Task: estimate the r²SCAN+rVV10 result for trichromium silicide (space group Fm-3m) (lattice parameters set to Co3Si values) (remark: doubtful).
Answer: DOS within ~0.2 eV of EF 0.383 states/eV per atom, mean Fermi velocity ⟨vF⟩ 3.461 10⁵ m/s, spin polarization near EF -86.51 % and max. atomic spin moment ms 1.684 Bohr magnetons

Task: estimate the DFT-LDA result for MgYCu2 (space group Fm-3m).
Answer: DOS within ~0.2 eV of EF 0.781 states/eV per atom and mean Fermi velocity ⟨vF⟩ 4.657 10⁵ m/s

Task: estimate the DFT (PBEsol) result for Ta2AuMg (space group P4/mmm) (lattice parameters set to Ta2AuAl values) (remark: doubtful).
Answer: phonon-limited in-plane resistivity ρab at 300 K 14.41 μΩ-cm, c-axis electron-phonon resistivity at 300 K 33.68 μΩ-cm, electron-phonon interaction constant lambda 0.472 and mean free path of electrons at 300 K 6.703 nm

Q: What does r2SCAN meta-GGA give for ZnAl2SiN4 (space group I-42m) (on the lattice of ZnAl2GeN4) (remark: without LO-TO splitting)?
A: The highest-frequency Γ mode without LO–TO splitting is 779 cm-1.

Q: What does DFT (PBEsol) give for Mg2Pd3Zn (space group P4/mmm)?
A: The bulk modulus B0 is 120 GPa.

Task: estimate the SCAN+rVV10 result for CaPdO3 (space group P6322) (remark: doubtful).
Answer: directionally averaged hole effective mass (harmonic mean) 3.048 m_e

Q: What does r²SCAN+D3(BJ) give for Ba2IrCu (space group R3m)?
A: The DOS within ~0.2 eV of EF is 0.466 states/eV per atom.

Q: What does DFT (PBEsol) give for TlMgInI2Br4 (space group C2)?
A: The directionally averaged hole effective mass (harmonic mean) is 0.802 m_e, the Voigt–Reuss–Hill shear modulus is 6.46 GPa, the Hill-averaged Young's modulus is 17.25 GPa, the Hill-averaged Poisson ratio is 0.336 and the vL (polycrystal) is 2.323 km/s.

Q: What does OFR2 give for Ti2CS (space group R3m) (lattice parameters set to Hf2CS values)?
A: The mean Fermi velocity ⟨vF⟩ is 2.659 10⁵ m/s.

Q: What does DFT (PBEsol) give for Cs2AgTaSe4 (space group Fddd) (-1% uniaxial strain along [010]) (remark: without LO-TO splitting)?
A: The highest-frequency Γ mode without LO–TO splitting is 280 cm-1.

Task: estimate the optPBE-vdW result for Hf2NbAlC4 (space group Pmmm) (lattice parameters set to Hf2ZrAlC4 values).
Answer: DOS within ~0.2 eV of EF 0.152 states/eV per atom

Task: estimate the SevenNet-0 (machine-learned potential) result for Hf2AuNi (space group Amm2).
Answer: Voigt–Reuss–Hill shear modulus 20.22 GPa, Hill-averaged Young's modulus 57.88 GPa, Hill-averaged Poisson ratio 0.431, vL (polycrystal) 3.457 km/s, polycrystalline transverse sound velocity 1.203 km/s and θD from elastic constants 154.8 K

Task: estimate the mBEEF result for AgAl4Si (space group I41/amd) (remark: doubtful: it includes the strain energy of another functional's geometry).
Answer: formation enthalpy 0.03 eV atom⁻¹

Task: estimate the r2SCAN meta-GGA result for Cu2HgO4 (space group I41/amd).
Answer: directionally averaged hole effective mass (harmonic mean) 1.455 m_e

Task: estimate the PET-OMAD-S (machine-learned potential) result for Mg2PdSi2 (space group P4/mbm).
Answer: bulk modulus B0 93 GPa

Q: What does DFT (PBEsol) give for CaSr3S4 (space group P4/mmm) ((100) plane strained biaxially by +3%, remaining dimensions unchanged) (remark: without LO-TO splitting)?
A: The highest-frequency Γ mode without LO–TO splitting is 255 cm-1.